DFT results

When SrCaF4 (space group Cmcm) is calculated with MACE-MPA-0 (machine-learned potential), the mean atomic volume is 18.6 A^3/atom.